With DFT (r2SCAN), we obtain for delafossite CuTaN2 in R-3m a formation energy per atom of -0.70 eV per atom. Calculations on monoclinic In2CrTe6 in P2/m with r²SCAN+rVV10 yield a formation energy per atom of -0.24 eV per atom. Calculations on NaLiTi2H2F12 in P1 with DFT (r2SCAN) yield a formation energy per atom of -3.09 eV per atom. With DFT (r2SCAN), we obtain for triclinic Ga2NbO5 in P-1 a formation energy per atom of -2.30 eV per atom.